Compound	Case	Method	Remark	ECoN in cation layer 1 from the surface (mean of both sides)	ECoN in cation layer 2 from the surface (mean of both sides)	ECoN in cation layer 3 from the surface (mean of both sides)
a free-standing (100) film of 6 cation layers cut from antipolar orthorhombic (Pbca) ZrO2	indexed on a 10.1 × 5.3 × 5.1 Å cell, with 2 H2O taken up on each face per 27 Å² cell	r²SCAN+rVV10	not checked against measurements	6.7	6.8	6.8
isolated slab with 6 metal-atom layers built from bulk P21/c HfO<sub>2</sub> in the (001) orientation	2×1 cell, bare	r²SCAN+rVV10	not checked against measurements	4.9	6.3	6.6